amorphous InGaZnO4, Zn atom (bonded to 5 O; 3.82 Å from the defect) at an O vacancy holding two H (charge 0; as two H on metals; the missing O was bonded to 1 Ga and 3 Zn; nearest metals Zn at 1.7 Å, Zn at 1.9 Å, Zn at 2.5 Å, Ga at 3.1 Å and In at 3.4 Å) by HSE06 on r2SCAN geometries (remark: such values missed their lab check; a learned potential made the glass) → quadrupole coupling C_Q of ⁶⁷Zn -14.5 MHz
methylated a-SiO2 slab modeling SiOCH, bearing 2.8 Si-CH3 groups and 1.4 OH groups per nm², reaction O-[C3H9Si]* + Ru(acac)2(CO)2 → O-Ru(acac)(CO)2* + [C3H9Si]acac (Ru(acac)2(CO)2 = bis(acetylacetonato)dicarbonylruthenium) at a full inhibitor layer of (dimethylamino)trimethylsilane (bound by SiMe3(NMe2) + H* → SiC3H9* + C2H7N; 0.7 per nm²), 1.45 nm² periodic slab, gas held at 10 Pa by transition-state theory on rev-vdW-DF2//r2SCAN+rVV10 (remark: not checked against measurements; one patch of a glass that a learned potential made; the slab may have a lower form; with estimated vibrations) → log10 of the net rate per site in s⁻¹, ignoring competing reactions (150 °C) -34.5, log10 of the net rate per site in s⁻¹, ignoring competing reactions (250 °C) -28.5, log10 of the net rate per site in s⁻¹, ignoring competing reactions (350 °C) -24.4